Computed values

Q: What does Boltzmann equation in PET-MAD (on a structure that the potential relaxed and DFT didn't) give for La₂ThO₄Te (P4/mmm, #123) (temperature: 300)?
A: The cutoff MFP giving half of the total lattice thermal conductivity at 300 K by the BTE with a machine-learned force field is 28.5 nm.

Task: estimate the r2SCAN+rVV10 result for CaBi₂ (Cmcm, #63).
Answer: ΔHf -0.64 eV per atom